Compound & Space group & Functional & Result \\
\hline
monoclinic NaHIBr & Cm & r2SCAN+rVV10 & mean Bader basin volume (Na) 10.1 Å³; mean Bader basin volume (H) 4.6 Å³; mean Bader basin volume (I) 52.0 Å³; mean Bader basin volume (Br) 42.6 Å³ \\
Ti6Co7Ga16 & I4/mmm & r2SCAN & mean Bader basin volume (Ti) 11.4 Å³; mean Bader basin volume (Co) 13.6 Å³; mean Bader basin volume (Ga) 14.8 Å³ \\
Zn4InSn & F-43m & r2SCAN & mean Bader basin volume (Zn) 16.0 Å³; mean Bader basin volume (In) 22.1 Å³; mean Bader basin volume (Sn) 24.4 Å³ \\
rhombohedral TiNb$_{2}$Se$_{4}$S$_{2}$ & R3m & r2SCAN+rVV10 & mean Bader basin volume (Ti) 9.4 Å³; mean Bader basin volume (Nb) 13.7 Å³; mean Bader basin volume (Se) 26.4 Å³; mean Bader basin volume (S) 25.7 Å³ \\
monoclinic Zr$_{2}$CoSi$_{2}$ & C2/m & r2SCAN & mean Bader basin volume (Zr) 14.6 Å³; mean Bader basin volume (Co) 14.1 Å³; mean Bader basin volume (Si) 18.3 Å³ \\
rhombohedral TlAg$_{2}$SbCl$_{6}$ & R-3 & r2SCAN+rVV10 & mean Bader basin volume (Tl) 31.1 Å³; mean Bader basin volume (Ag) 19.5 Å³; mean Bader basin volume (Sb) 18.5 Å³; mean Bader basin volume (Cl) 30.5 Å³ \\
triclinic TlHg$_{2}$InBr$_{8}$ & P-1 & r2SCAN+rVV10 & mean Bader basin volume (Tl) 33.6 Å³; mean Bader basin volume (Hg) 23.8 Å³; mean Bader basin volume (In) 15.1 Å³; mean Bader basin volume (Br) 36.0 Å³ \\
monoclinic Na$_{2}$HgCdF$_{6}$ & P2$_{1}$/c & r2SCAN & mean Bader basin volume (Na) 8.6 Å³; mean Bader basin volume (Hg) 18.8 Å³; mean Bader basin volume (Cd) 14.3 Å³; mean Bader basin volume (F) 15.5 Å³ \\
tetragonal CaRu$_{2}$Al$_{2}$B & P4/mmm & r2SCAN & mean Bader basin volume (Ca) 13.7 Å³; mean Bader basin volume (Ru) 23.6 Å³; mean Bader basin volume (Al) 13.2 Å³; mean Bader basin volume (B) 9.7 Å³ \\
orthorhombic Ru$_{3}$Ir$_{5}$ & Pmm2 & r2SCAN & mean Bader basin volume (Ru) 13.1 Å³; mean Bader basin volume (Ir) 14.5 Å³ \\
monoclinic Sn$_{4}$SeS$_{3}$ & Pm & r2SCAN+rVV10 & mean Bader basin volume (Sn) 23.1 Å³; mean Bader basin volume (Se) 29.1 Å³; mean Bader basin volume (S) 26.8 Å³ \\
orthorhombic Hf$_{4}$PdC$_{2}$ & Cmcm & r2SCAN & mean Bader basin volume (Hf) 13.9 Å³; mean Bader basin volume (Pd) 25.2 Å³; mean Bader basin volume (C) 14.7 Å³ \\
Mg2SiO4 & Fddd & r2SCAN & mean Bader basin volume (Mg) 5.1 Å³; mean Bader basin volume (Si) 2.7 Å³; mean Bader basin volume (O) 15.0 Å³ \\
Ti2TeSe3 & Pm & r2SCAN+rVV10 & mean Bader basin volume (Ti) 9.9 Å³; mean Bader basin volume (Te) 34.0 Å³; mean Bader basin volume (Se) 29.2 Å³ \\
orthorhombic Ce$_{3}$Pb$_{3}$Sn$_{4}$ & Cmmm & r2SCAN & mean Bader basin volume (Ce) 23.2 Å³; mean Bader basin volume (Pb) 30.1 Å³; mean Bader basin volume (Sn) 31.8 Å³ \\
triclinic C$_{11}$H$_{15}$Cl$_{2}$NO$_{6}$ & P-1 & r2SCAN+rVV10 & mean Bader basin volume (C) 7.6 Å³; mean Bader basin volume (H) 5.1 Å³; mean Bader basin volume (O) 15.2 Å³; mean Bader basin volume (N) 9.9 Å³; mean Bader basin volume (Cl) 27.9 Å³ \\